First-principles data

Ti₅HfC₃N₃ (space group #8), +3.6% biaxial (100) strain at constant perpendicular cell length by vdW-DF-cx -> density of states N(E) averaged over approximately EF ± 0.4 eV 0.334 states/eV per atom
C14 Zn₂Ti by PBEsol (remark: doubtful) -> density of states N(E) averaged over approximately EF ± 0.4 eV 1.091 states/eV per atom
VW₃S₇Se (space group #156), (0001) plane strained biaxially by +1% by PBE+D3(BJ) -> density of states N(E) averaged over approximately EF ± 0.4 eV 0.175 states/eV per atom, spin polarisation of the electronic states near the Fermi level -24.49 %, maximum atom-resolved spin moment 0.686 Bohr magnetons, strain energy per atom 2.834 meV/atom, mean in-plane stress (negative in compression) 2.688 GPa
Al₈Ni₄Co₃Rh (space group #123), +2.4% [001] uniaxial strain by r2SCAN -> density of states N(E) averaged over approximately EF ± 0.4 eV 0.480 states/eV per atom, strain energy per atom 1.364 meV/atom, axial stress under uniaxial loading (tensile positive) 1.784 GPa
Nb₃CN₂ (space group #59) by SCAN -> density of states N(E) averaged over approximately EF ± 0.4 eV 0.451 states/eV per atom
Si₈C₇Ge (space group #6) by PBEsol -> density of states N(E) averaged over approximately EF ± 0.4 eV 0.091 states/eV per atom
Ni₉PtFe₂ (space group #123) by WC -> density of states N(E) averaged over approximately EF ± 0.4 eV 1.098 states/eV per atom, spin polarisation of the electronic states near the Fermi level -52.47 %, maximum atom-resolved spin moment 2.897 Bohr magnetons
WSiC₂ (space group #156), +1.5% biaxial (0001) strain at constant perpendicular cell length by PBEsol -> density of states N(E) averaged over approximately EF ± 0.4 eV 0.343 states/eV per atom, strain energy per atom 8.288 meV/atom, mean in-plane stress (negative in compression) 7.485 GPa
Mo3TaS8 (space group P-6m2) by r2SCAN+D3(BJ)-ATM -> density of states N(E) averaged over approximately EF ± 0.4 eV 0.167 states/eV per atom
ordered Hf₀.₅Zr₁.₅Cu (space group #10), [001]–[010] shear strain: +1.5% by PBEsol -> density of states N(E) averaged over approximately EF ± 0.4 eV 0.692 states/eV per atom
Al₇Cu₄Ir (space group #47) by LDA -> density of states N(E) averaged over approximately EF ± 0.4 eV 0.326 states/eV per atom
Ta₃RhO₈ (space group #10) by PBE (remark: doubtful: the average over energy may be far from the value at the Fermi level itself, and can even change the other way) -> density of states N(E) averaged over approximately EF ± 0.4 eV 0.363 states/eV per atom
ordered Hf₀.₅Zr₀.₅NbO₄ (space group #115), (001) plane strained biaxially by -1.5% by LDA (remark: doubtful) -> density of states N(E) averaged over approximately EF ± 0.4 eV 0.524 states/eV per atom
RbTe₂Se₆ (space group #166) by PBEsol -> density of states N(E) averaged over approximately EF ± 0.4 eV 0.517 states/eV per atom
ZrSnGe₂Se₈ (space group #25), at 4 GPa by r2SCAN+rVV10 -> density of states N(E) averaged over approximately EF ± 0.4 eV 0.387 states/eV per atom
MoP (space group P63/mmc), started as NiAs type by TPSS -> density of states N(E) averaged over approximately EF ± 0.4 eV 0.403 states/eV per atom